Calculated properties

With binary-encounter-Bethe (BEB) theory on Hartree-Fock orbitals with an ωB97M-V threshold, we obtain for gaseous IrClBr (name: bromochloroiridium) (remark: not checked against measurements; Hartree-Fock's electronic state may differ from DFT's) a total electron impact ionisation cross-section at 10 eV of 0.00389 Å², a total electron impact ionisation cross-section at 12 eV of 0.218 Å², a total electron impact ionisation cross-section at 15 eV of 1.70 Å², a total electron impact ionisation cross-section at 20 eV of 4.56 Å², a total electron impact ionisation cross-section at 30 eV of 8.24 Å² and a total electron impact ionisation cross-section at 50 eV of 11.1 Å².
Calculations on gaseous AlCl2(NC4H8) (name: dichloro(pyrrolidino)aluminium) with binary-encounter-Bethe (BEB) theory on Hartree-Fock orbitals with an ωB97M-V threshold (remark: not checked against measurements) yield a total electron impact ionisation cross-section at 10 eV of 0.202 Å², a total electron impact ionisation cross-section at 12 eV of 0.525 Å², a total electron impact ionisation cross-section at 15 eV of 2.29 Å², a total electron impact ionisation cross-section at 20 eV of 6.85 Å², a total electron impact ionisation cross-section at 30 eV of 13.5 Å² and a total electron impact ionisation cross-section at 50 eV of 19.0 Å².
With binary-encounter-Bethe (BEB) theory on Hartree-Fock orbitals with an ωB97M-V threshold, we obtain for gaseous GaCl(NH2) (name: amidochlorogallium) (remark: not checked against measurements) a total electron impact ionisation cross-section at 10 eV of 0.131 Å², a total electron impact ionisation cross-section at 12 eV of 0.414 Å², a total electron impact ionisation cross-section at 15 eV of 1.54 Å², a total electron impact ionisation cross-section at 20 eV of 3.51 Å², a total electron impact ionisation cross-section at 30 eV of 6.09 Å² and a total electron impact ionisation cross-section at 50 eV of 8.18 Å².
Calculations on gaseous PMe2(iPr) (name: isopropyldimethylphosphine) with binary-encounter-Bethe (BEB) theory on Hartree-Fock orbitals with an ωB97M-V threshold (remark: not checked against measurements) yield a total electron impact ionisation cross-section at 10 eV of 0.453 Å², a total electron impact ionisation cross-section at 12 eV of 1.02 Å², a total electron impact ionisation cross-section at 15 eV of 2.48 Å², a total electron impact ionisation cross-section at 20 eV of 6.42 Å², a total electron impact ionisation cross-section at 30 eV of 12.2 Å² and a total electron impact ionisation cross-section at 50 eV of 16.8 Å².
With binary-encounter-Bethe (BEB) theory on Hartree-Fock orbitals with an ωB97M-V threshold, we obtain for gaseous MoCl(CO)4 (name: tetracarbonylchloromolybdenum) (remark: not checked against measurements; Hartree-Fock's electronic state may differ from DFT's) a total electron impact ionisation cross-section at 10 eV of 0.198 Å², a total electron impact ionisation cross-section at 12 eV of 0.831 Å², a total electron impact ionisation cross-section at 15 eV of 2.37 Å², a total electron impact ionisation cross-section at 20 eV of 5.14 Å², a total electron impact ionisation cross-section at 30 eV of 10.6 Å² and a total electron impact ionisation cross-section at 50 eV of 15.7 Å².
With binary-encounter-Bethe (BEB) theory on Hartree-Fock orbitals with an ωB97M-V threshold, we obtain for gaseous PCl2(NEtMe) (name: dichloro(ethylmethylamino)phosphine) (remark: not checked against measurements) a total electron impact ionisation cross-section at 10 eV of 0.145 Å², a total electron impact ionisation cross-section at 12 eV of 0.684 Å², a total electron impact ionisation cross-section at 15 eV of 2.36 Å², a total electron impact ionisation cross-section at 20 eV of 6.57 Å², a total electron impact ionisation cross-section at 30 eV of 12.8 Å² and a total electron impact ionisation cross-section at 50 eV of 18.0 Å².
Calculations on gaseous InMe2(NH2) (name: amidodimethylindium) with binary-encounter-Bethe (BEB) theory on Hartree-Fock orbitals with an ωB97M-V threshold (remark: not checked against measurements) yield a total electron impact ionisation cross-section at 10 eV of 0.412 Å², a total electron impact ionisation cross-section at 12 eV of 1.17 Å², a total electron impact ionisation cross-section at 15 eV of 2.42 Å², a total electron impact ionisation cross-section at 20 eV of 5.33 Å², a total electron impact ionisation cross-section at 30 eV of 9.18 Å² and a total electron impact ionisation cross-section at 50 eV of 12.5 Å².
Calculations on gaseous Co(PF3)3 (name: tris(trifluorophosphine)cobalt) with binary-encounter-Bethe (BEB) theory on Hartree-Fock orbitals with an ωB97M-V threshold (remark: not checked against measurements; Hartree-Fock's electronic state may differ from DFT's) yield a total electron impact ionisation cross-section at 10 eV of 0.237 Å², a total electron impact ionisation cross-section at 12 eV of 0.495 Å², a total electron impact ionisation cross-section at 15 eV of 0.979 Å², a total electron impact ionisation cross-section at 20 eV of 2.24 Å², a total electron impact ionisation cross-section at 30 eV of 7.13 Å² and a total electron impact ionisation cross-section at 50 eV of 13.1 Å².
Calculations on gaseous WOBr (name: bromooxotungsten) with binary-encounter-Bethe (BEB) theory on Hartree-Fock orbitals with an ωB97M-V threshold (remark: not checked against measurements; Hartree-Fock's electronic state may differ from DFT's) yield a total electron impact ionisation cross-section at 10 eV of 0.0961 Å², a total electron impact ionisation cross-section at 12 eV of 0.384 Å², a total electron impact ionisation cross-section at 15 eV of 1.68 Å², a total electron impact ionisation cross-section at 20 eV of 4.04 Å², a total electron impact ionisation cross-section at 30 eV of 6.95 Å² and a total electron impact ionisation cross-section at 50 eV of 9.13 Å².
With binary-encounter-Bethe (BEB) theory on Hartree-Fock orbitals with an ωB97M-V threshold, we obtain for gaseous MoO2Br (name: bromodioxomolybdenum) (remark: not checked against measurements; Hartree-Fock's electronic state may differ from DFT's) a total electron impact ionisation cross-section at 10 eV of 0.0254 Å², a total electron impact ionisation cross-section at 12 eV of 0.167 Å², a total electron impact ionisation cross-section at 15 eV of 1.18 Å², a total electron impact ionisation cross-section at 20 eV of 3.34 Å², a total electron impact ionisation cross-section at 30 eV of 6.45 Å² and a total electron impact ionisation cross-section at 50 eV of 9.07 Å².
Calculations on gaseous NbCl4 (name: niobium tetrachloride) with binary-encounter-Bethe (BEB) theory on Hartree-Fock orbitals with an ωB97M-V threshold (remark: not checked against measurements; Hartree-Fock's electronic state may differ from DFT's) yield a total electron impact ionisation cross-section at 10 eV of 0.158 Å², a total electron impact ionisation cross-section at 12 eV of 0.325 Å², a total electron impact ionisation cross-section at 15 eV of 1.35 Å², a total electron impact ionisation cross-section at 20 eV of 5.34 Å², a total electron impact ionisation cross-section at 30 eV of 10.5 Å² and a total electron impact ionisation cross-section at 50 eV of 14.6 Å².
With binary-encounter-Bethe (BEB) theory on Hartree-Fock orbitals with an ωB97M-V threshold, we obtain for gaseous PtHMe3 (name: hydridotrimethylplatinum) (remark: not checked against measurements; Hartree-Fock's electronic state may differ from DFT's) a total electron impact ionisation cross-section at 10 eV of 0.345 Å², a total electron impact ionisation cross-section at 12 eV of 0.776 Å², a total electron impact ionisation cross-section at 15 eV of 2.21 Å², a total electron impact ionisation cross-section at 20 eV of 5.70 Å², a total electron impact ionisation cross-section at 30 eV of 10.6 Å² and a total electron impact ionisation cross-section at 50 eV of 14.6 Å².
With binary-encounter-Bethe (BEB) theory on Hartree-Fock orbitals with an ωB97M-V threshold, we obtain for gaseous InMe2(SiCl3) (name: dimethyl(trichlorosilyl)indium) (remark: not checked against measurements) a total electron impact ionisation cross-section at 10 eV of 0.167 Å², a total electron impact ionisation cross-section at 12 eV of 0.744 Å², a total electron impact ionisation cross-section at 15 eV of 2.67 Å², a total electron impact ionisation cross-section at 20 eV of 7.89 Å², a total electron impact ionisation cross-section at 30 eV of 14.8 Å² and a total electron impact ionisation cross-section at 50 eV of 20.5 Å².
Calculations on gaseous BHCl (name: chlorohydridoboron) with binary-encounter-Bethe (BEB) theory on Hartree-Fock orbitals with an ωB97M-V threshold (remark: not checked against measurements) yield a total electron impact ionisation cross-section at 10 eV of 0.159 Å², a total electron impact ionisation cross-section at 12 eV of 0.379 Å², a total electron impact ionisation cross-section at 15 eV of 0.871 Å², a total electron impact ionisation cross-section at 20 eV of 2.18 Å², a total electron impact ionisation cross-section at 30 eV of 3.98 Å² and a total electron impact ionisation cross-section at 50 eV of 5.33 Å².
With binary-encounter-Bethe (BEB) theory on Hartree-Fock orbitals with an ωB97M-V threshold, we obtain for gaseous Zn(CF3) (name: (trifluoromethyl)zinc) (remark: not checked against measurements) a total electron impact ionisation cross-section at 10 eV of 0.181 Å², a total electron impact ionisation cross-section at 12 eV of 0.427 Å², a total electron impact ionisation cross-section at 15 eV of 0.859 Å², a total electron impact ionisation cross-section at 20 eV of 1.64 Å², a total electron impact ionisation cross-section at 30 eV of 3.58 Å² and a total electron impact ionisation cross-section at 50 eV of 5.79 Å².
Calculations on gaseous ZrCl3(NEtMe) (name: trichloro(ethylmethylamido)zirconium) with binary-encounter-Bethe (BEB) theory on Hartree-Fock orbitals with an ωB97M-V threshold (remark: not checked against measurements; Hartree-Fock's electronic state may differ from DFT's) yield a total electron impact ionisation cross-section at 10 eV of 0.123 Å², a total electron impact ionisation cross-section at 12 eV of 0.416 Å², a total electron impact ionisation cross-section at 15 eV of 2.29 Å², a total electron impact ionisation cross-section at 20 eV of 7.47 Å², a total electron impact ionisation cross-section at 30 eV of 14.8 Å² and a total electron impact ionisation cross-section at 50 eV of 20.9 Å².